Within GGA-PBEsol, Sc3InAl2N6 (scandium indium aluminum nitride) in Amm2 is found to have a calculated lowest direct band-gap energy E_dir of 0.688 eV.